DFT results

CdZn3Se2Te2 (P3m1), (11-20) surface, 10.5 Å film | DFT-r2SCAN | CBM depth below vacuum 3.69 eV
cubic IrMnRhSi (F-43m) | r2SCAN+rVV10 | electronic DOS in a window of about ±0.4 eV centered on the Fermi energy 0.259 states/eV per atom | degree of spin polarisation around EF 63.89 % | maximum local spin moment 3.863 Bohr magnetons
tetragonal Ga2YZn2 (P4/nmm), (1 0 0) facet, 8.1 Å thick layer | DFT-PBEsol | surface energy 1.30 J m-2
monoclinic O7Si2SnZn (C2/c), Cd_Zn center, substitution level 1/4 | GW (G₀W₀@r2SCAN) | theoretical largest energy gap near the Fermi level 5.417 eV | theoretical ε(lowest unoccupied) − ε(highest occupied) 5.417 eV
rhombohedral Lu2O6ScY (R3) | DFT-HSE06 | lattice parameter a 5.597 Å | unit-cell parameter c 14.76 Å
Nb2CuCS2 (P3m1), Ta substituting for Nb (3-fold site), 1 in 8 | DFT-r2SCAN | electronic DOS in a window of about ±0.4 eV centered on the Fermi energy 0.259 states/eV per atom
tetragonal As2CdSi (P-4m2), Al_Si center, substitution level 1/8 | SOGGA | substitutional energy -0.68 eV
tetragonal Au2Sn (I4/mmm), (1 0 1) facet, 6.8 Å thick layer | DFT-HSE06 | vacuum work function 4.44 eV
filled skutterudite Fe4P12Th, P_Fe⁰ center, supercell size: 34 atoms | DFT-r2SCAN | theoretical largest energy gap near the Fermi level 0.669 eV | theoretical ε(lowest unoccupied) − ε(highest occupied) 0.000 eV
orthorhombic ClI2Li3 (Imm2), (1 0 0) facet, 6.4 Å thick layer | DFT-r2SCAN | ionization potential 6.67 eV
purple gold (Al2Au) | rev-vdW-DF2 | electronic DOS in a window of about ±0.4 eV centered on the Fermi energy 0.302 states/eV per atom
monoclinic Br2Pb3S2 (C2/m), (0 0 1) facet, 7.6 Å thick layer | DFT-PBEsol | ionization potential 5.45 eV